Relaxed structures from a DFT study of the reaction Rh(CH2CHCH2)(CH2CHCH)* → Rh(CH2CHCH2)* + CH2CHCH* on Al/Rh-terminated RhAl(110) precovered with 3.0 I per nm²

They can include metastable forms and reference structures, such as a clean host or a free molecule. Learned potentials proposed many of the starting structures, and made any amorphous part.

A slab (Al32I3Rh32), relaxed in rev-vdW-DF2 with the first 32 atoms held:
67
Lattice="10.3569 0 0 -3.4523 9.7646 0 0 0 25" pbc="T T F"
Rh 0.863 1.221 6
Al 3.452 1.221 6
Rh 6.042 1.221 6
Al 8.631 1.221 6
Al 0 3.662 6
Rh 2.589 3.662 6
Al 5.178 3.662 6
Rh 7.768 3.662 6
Rh -0.863 6.103 6
Al 1.726 6.103 6
Rh 4.315 6.103 6
Al 6.905 6.103 6
Al -1.726 8.544 6
Rh 0.863 8.544 6
Al 3.452 8.544 6
Rh 6.042 8.544 6
Al 0 0 8.114
Rh 2.589 0 8.114
Al 5.178 0 8.114
Rh 7.768 0 8.114
Rh -0.863 2.441 8.114
Al 1.726 2.441 8.114
Rh 4.315 2.441 8.114
Al 6.905 2.441 8.114
Al -1.726 4.882 8.114
Rh 0.863 4.882 8.114
Al 3.452 4.882 8.114
Rh 6.042 4.882 8.114
Rh -2.589 7.324 8.114
Al 0 7.324 8.114
Rh 2.589 7.324 8.114
Al 5.179 7.324 8.114
Rh 0.865 1.211 10.195
Al 3.459 1.216 10.242
Rh 6.032 1.231 10.182
Al 0.003 3.659 10.238
Rh 2.598 3.663 10.195
Rh 7.767 3.657 10.196
Rh -0.859 6.105 10.196
Rh 4.329 6.097 10.193
Al 6.9 6.105 10.242
Rh 0.85 8.549 10.182
Al 3.451 8.545 10.234
Rh 6.051 8.533 10.193
Al 8.632 1.217 10.251
Al 5.183 3.662 10.279
Al 1.729 6.103 10.251
Al -1.725 8.54 10.28
Rh 2.595 7.317 12.238
Rh 4.323 9.761 12.238
Rh 2.647 0.009 12.301
Rh -0.801 2.437 12.292
Al 1.746 2.427 12.343
Rh 4.328 2.385 12.301
Rh 0.887 4.826 12.292
Al -1.714 4.872 12.339
Rh 6.101 4.89 12.295
Rh 7.78 7.264 12.295
Al 6.917 2.425 12.407
Al 3.477 4.887 12.396
Al 0.018 7.317 12.408
Al 5.122 7.363 12.445
Al 1.79 9.719 12.398
Al 6.909 9.739 12.397
I -0.279 3.859 14.648
I 3.193 1.404 14.687
I 6.608 6.311 14.673
